Simulation summary

CH/Al-terminated Al3Ti(110) with an N precoverage of 10.7 nm⁻², A = 1.4 nm²; rev-vdW-DF2 (remark: the surface itself rearranges; the layer rearranges into a higher form than its reference, and a lower one may exist); net Bader charge on the adsorbate: -2.00 e; work function change on adsorption: 0.11 eV; highest harmonic wavenumber of the adsorbate: 2914 cm-1